Computed values

amorphous-phase Al2O3, reaction Al-O + HBr → Al-Br + H-O of one molecule with one Al-O bond, post-reaction configuration for one typical 1.79 Å bond, original first shell of the attacked Al: 4 O, of the leaving O: 3 Al at 125° and 134° to the bond; r2SCAN+rVV10 (remark: a learned potential made the glass; other bonds change too; the molecule falls apart with no barrier); Al–O distance (attacked atom to leaving atom) 2.50 Å; distance between the attacked Al and the Br of the molecule 2.36 Å; Br(molecule)–H(transferred) distance 2.49 Å; leaving O–transferred H separation 0.98 Å
wurtzite CoO(0001) with 5.7 bridging OH per nm² (a model of cobalt's native oxide), reaction [C6H6N]* + Hf(NMe2)4 → NMe2* + [C6H6N]Hf(NMe2)3 (Hf(NMe2)4 = tetrakis(dimethylamido)hafnium) at a full inhibitor layer of aniline (bound by aniline + OH* → C6H6N* + H2O; 3.6 per nm²), less one molecule per cell,, 1.40 nm² cell; HSE06-D3(BJ)//r2SCAN+rVV10 (remark: not checked against measurements; a higher saddle may lie on the way; from a constrained structure, not a true saddle; the products lie above the transition state; the top may be a constrained point on the way into the layer); transition-state energy relative to the separated reactants -0.53 eV